First-principles data

Calculations on ZnGa2S2TeSe (P1) with r²SCAN yield a bulk modulus of 46 GPa.